Simulation summary

Crystal & Space group & Theory & Result \\
\hline
KTl2TbBr6 & R3 & r2SCAN+rVV10 & avg. Bader vol. (K) 21.1 Å3; avg. Bader vol. (Tl) 35.4 Å3; avg. Bader vol. (Tb) 16.5 Å3; avg. Bader vol. (Br) 41.8 Å3 \\
AgCl5KPu & C2/c, no. 15 & r2SCAN+U & saturation magnetisation μ_0M_s 0.23 T \\
CuNiGeS4 & Imma & r²SCAN & D(EF) 0.26 per eV per atom \\
HfO6Sr2Y & P2_1/c, no. 14 & r²SCAN & slope of ln(magnetic moment) vs. ln(volume) 0.29; K 129 GPa \\
AgF5InLi & C2/c, no. 15 & r²SCAN & EFG tensor eigenvalue Vzz for In 6.42 ×10²¹ V/m²; In quadrupolar asymmetry parameter ηQ 0.47; absolute value of the nuclear quadrupole coupling constant of indium 120 MHz; highest In NQR frequency 19.6 MHz \\
Cu2Mg3 & P4/mbm, no. 127 & r²SCAN & avg. Bader vol. (Mg) 7.4 Å3; avg. Bader vol. (Cu) 31.1 Å3 \\
IrNiW & Imm2, no. 44 & r²SCAN & plasma energy ħω_p 5.34 eV; √⟨v_F²⟩ 4.85 ×10⁵ m/s; resistivity–mean free path product (ρλ) 8.88 ×10⁻¹⁶ Ω m²; minimum unscreened plasma frequency 3.14 eV; maximum plasma frequency 7.22 eV; product of bulk resistivity and mean free path (ρ0λ) along the optimal axis 4.97 ×10⁻¹⁶ Ω m² \\
F6KRb2U & P2_1/c, no. 14 & r2SCAN+U & onset of opposite-spin states below the top of the valence band 5.93 eV; energy separation between the spin-up and spin-down conduction band minima 0.11 eV \\
Pd3Zn2 & P4/mmm, no. 123 & r²SCAN & C_abs/V of a small sphere in water (400–700 nm) 22 μm²/μm³; C_abs/V of a small sphere in water (700–1350 nm) 4.8 μm²/μm³ \\
CsCuF6Ru & C2/c, no. 15 & r²SCAN & E_hull 26 meV/atom; E_coh 3.97 eV per atom; volumetric mass density 4.75 g/cm3 \\
In3N3Sc4V2 & C2/c, no. 15 & r²SCAN & net magnetization 0.00 μB per atom \\
C15 Fe2Hf & - & r²SCAN & n(Hf 5d) per atom summed over filled states 3.2; mean energy of the filled hafnium 5d states measured from the Fermi level -2.40 eV; n(Fe 3d) per atom summed over filled states 6.7; mean energy of the filled iron 3d states measured from the Fermi level -2.52 eV \\
Nb5Rh4Pd & P4/mmm & r²SCAN & absorptive part of the interband relative permittivity at 3 eV 18; absorptive part of the interband relative permittivity at 5 eV 14 \\
InP2S7Tl2 & C2/m, no. 12 & r2SCAN+rVV10 shifted to the HSE06 gap & computed optical absorption onset relative to Eg 0.10 eV; energy at which direct absorption first reaches 10 per micrometre 3.51 eV; direct contribution to the absorption coefficient at 589 nm 0.00 per μm; limiting efficiency of a 0.5-micrometre-thick solar cell based on the direct absorption spectrum 7.4 % \\
Br4GdLa3O4 & P4mm, no. 99 & r²SCAN & hole effective mass in the ab plane 3.2 m0; hole effective mass along the c axis 2.9 m0 \\
Mo12P7 & P-6, no. 174 & r²SCAN & ρλ product along the least favorable axis 42.4 ×10⁻¹⁶ Ω m² \\